Computed values

monoclinic HfO$_{2}$, Si-W pair (SiHf–WHf), charge +1, spin 1/2, about C1 symmetry, nucleus: O with 1 W at 2.00 Å and 2 Hf at 2.07 to 2.15 Å, 2.0 Å from the atom with the most spin by r²SCAN on HSE06 geometries => quadrupole coupling eQVzz/h of ¹⁷O -2.89 MHz, net spin on the atom (in its Voronoi cell) 0.042 electrons
α-quartz SiO$_{2}$, Mg-Cu pair (Mg$_{Si}$–Cu$_{i}$), charge +2, spin 3/2, about C1 symmetry, nucleus: O with 1 Si at 1.62 Å, 1 Mg at 1.91 Å and 1 Cu at 1.92 Å, 3.24 Å from the atom with the most spin by HSE (remark: the sign means little, as η is near 1) => quadrupole coupling eQVzz/h of ¹⁷O -4.07 MHz, field-gradient asymmetry η 0.98
α-Al$_{2}$O$_{3}$ [R$\bar{3}$c], Mg-Zn pair (MgAl–ZnAl), charge 0, spin 1, about C1 symmetry, nucleus: O with 2 Al at 1.84 to 1.94 Å, 1 Zn at 1.93 Å and 1 Mg at 2.06 Å, 2.92 Å from the atom with the most spin by r²SCAN on HSE06 geometries => quadrupole coupling eQVzz/h of ¹⁷O -6.82 MHz, net spin on the atom (in its Voronoi cell) 0.284 electrons
monoclinic ZrO$_{2}$, Ca-Cl pair (CaZr–ClO), charge -2, spin 1/2, on the O site with 3 Zr at a mean 2.09 Å, about C1 symmetry, nucleus: O with 4 Zr at 2.16 to 2.29 Å, 3.75 Å from the atom with the most spin by r²SCAN on HSE06 geometries => quadrupole coupling eQVzz/h of ¹⁷O -0.43 MHz, net spin on the atom (in its Voronoi cell) 0.024 electrons
cubic Y2O3 [Ia-3], Al on Y's site next to N on O's site, charge 0, spin 1/2, on the Y site with 6 O at a mean 2.28 Å, about C1 symmetry, nucleus: O with 4 Y at 2.22 to 2.31 Å, 4.69 Å from the atom with the most spin by HSE (remark: the sign means little, as η is near 1) => quadrupole coupling eQVzz/h of ¹⁷O 0.86 MHz, field-gradient asymmetry η 0.96
ordered Hf$_{0.5}$Zr$_{0.5}$O$_{2}$ [Pc], Ga-N pair (GaHf–NO), polar orthorhombic phase, Hf and Zr in alternate (001) planes, charge -1, spin 1/2, on the O site with 2 Hf and 1 Zr at a mean 2.11 Å, about C1 symmetry, nucleus: O with 2 Hf at 2.03 to 2.16 Å and 1 Zr at 2.16 Å, 2.68 Å from the atom with the most spin by r²SCAN on HSE06 geometries (remark: this charge is never the stable one) => quadrupole coupling eQVzz/h of ¹⁷O 1.45 MHz, net spin on the atom (in its Voronoi cell) 0.049 electrons
HfSiO4 [I41/amd], P on Si's site next to a vacancy of Hf, charge 0, spin 1/2, about C1 symmetry, nucleus: O with 1 Si at 1.61 Å and 2 Hf at 2.12 to 2.28 Å, 2.75 Å from the atom with the most spin by r²SCAN on HSE06 geometries (remark: this charge is never the stable one) => quadrupole coupling eQVzz/h of ¹⁷O -2.57 MHz, net spin on the atom (in its Voronoi cell) 0.028 electrons